Cd5ZnS3Te3 (Cm) by Stillinger-Weber (force field) => bulk modulus K 53 GPa
MnFe5In4 (P4/mmm) by PET-OMat-S (machine-learned potential) => bulk modulus K 84 GPa
Sc4AgNi2Hg (R-3m) by r²SCAN => bulk modulus K 101 GPa
Lu2Si2S7 (C2/m) by GGA-PBEsol => bulk modulus K 58 GPa
Pd2AlPb (P21/c) by PET-MAD-S 1.6 (machine-learned potential) => bulk modulus K 98 GPa
Ca2Ir4ZnGa3 (P-4m2) by GGA-PBEsol => bulk modulus K 131 GPa
U2Mn (P6/mmm) by GGA-PBEsol => bulk modulus K 185 GPa
Sr6SnSiNF (F-43m) by HSE => bulk modulus K 41 GPa
ZnAl2S2TeSe (P1) by SevenNet-l3i5 (machine-learned potential) => bulk modulus K 40 GPa
V2CrTi (P4/mmm) by r²SCAN => bulk modulus K 182 GPa
Sr2HfBiO6 (P-1) by SevenNet-0 (machine-learned potential) => bulk modulus K 130 GPa
rock-salt GaAs by HSEsol+SOC => bulk modulus K 91 GPa [observed: GaAs (cubic, F-43m): bulk modulus 75 GPa]
Sc3Cu2Li (P4/mmm), constrained to the Sc3Cu2Zn lattice by r²SCAN => bulk modulus K 74 GPa
KBe4As3 (P4/mmm) by GGA-PBEsol => bulk modulus K 48 GPa
Ba4WSnO8 (P4/mmm) by MACE-MPA-0 (machine-learned potential) => bulk modulus K 92 GPa
Cu2Au3Sn (Cmmm) by GGA-PBEsol => bulk modulus K 141 GPa
Mn4AuC2As (P-6m2) by PET-OMat-S (machine-learned potential) => bulk modulus K 176 GPa
Sr2IrRhZn4 (Amm2) by PET-OMAD-S (machine-learned potential) => bulk modulus K 51 GPa
K2AlGaSe4 (P1) by PET-OMAD-S (machine-learned potential) => bulk modulus K 16 GPa
Fe3Ni4Si (I4/mmm) by r²SCAN => bulk modulus K 173 GPa
Fe9Al2Si (P-3m1) by PET-OMat-S (machine-learned potential) => bulk modulus K 140 GPa
SrLi2O2 (I41/amd) by MACE-MPA-0 (machine-learned potential) => bulk modulus K 61 GPa
Cu2CdSiSe4 (I-42m) by PET-MAD-S 1.6+D3(BJ) (machine-learned potential) => bulk modulus K 67 GPa
Ti7Rh6 (R-3m) by MACE-MPA-0 (machine-learned potential) => bulk modulus K 171 GPa